Simulation summary

Task: estimate the HSE06 (VASP, on a learned potential's structure) result for the H jump along Si(0)-Si(+1)-O (thick Si(001)/SiO2 interface, model H, entry #29, r(Si-Si) = 2.36 Å, θ(Si-O-Si) = 145°).
Answer: formation energy referenced to the atom in crystalline Si -0.317 eV and migration energy 0.415 eV

Q: What does PET-MAD (a learned potential) give for the phosphorus jump along the O–Ge–O linkage, where germanium replaces Si⁴⁺, around site 28 in model A of the Si(001)–SiO2 interface (Si–O–Si bond angles 148° and 148°)?
A: The E_final − E_initial for the jump is 0.0287 eV and the migration energy is 1.22 eV.

Q: What does PET-MAD (a learned potential) give for O/Ni(111) at +2.7% strain?
A: The O chemisorption energy at 1/4 ML is -3.71 eV, the ΔE_ads(O, 1/4 → 1/2 ML) is -2.88 eV, the incremental adsorption energy of O from 1/2 to 1 ML coverage is -1.25 eV and the O–surface stretching frequency at 1/4 ML is 513 cm⁻¹.

Task: estimate the PET-MAD (a learned potential, unrelaxed) result for Se substituting for Si in the film (site 1, 2 Ti and 4 Si neighbors) of the amorphous Ti0.50Si0.50/Si contact (wide sample 4).
Answer: segregation energy E_seg from the bulk -1.40 eV

Q: What does r2SCAN (VASP, on a learned potential's structure, coarse mesh) give for a Σ27(115) grain boundary in Ir with P at interstitial site 1?
A: The energy of segregation per defect is -3.05 eV.

Q: What does r2SCAN (VASP) give for oxygen adsorbed on Ir(111) after dosing 10 L O2 at 700 K?
A: The Ead of the most recently adsorbed O atoms is -1.49 eV and the E_ads,avg(O) is -1.64 eV.

Task: estimate the HSE06 (our DFT code) result for oxygen adsorbed on a single atomic layer of aluminum on tantalum (110).
Answer: O chemisorption energy at 1/4 ML -4.57 eV and work-function change Δφ at 1/4 monolayer -0.16 eV

Task: estimate the CCSD(T) at the basis limit result for the SnHCl + H3Sn–NH2 insertion reaction.
Answer: E(separated reactants) − E(complex) 105.58 kJ mol⁻¹, insertion TS energy relative to isolated reactants -12.83 kJ mol⁻¹ and reaction energy E_rxn -103.14 kJ mol⁻¹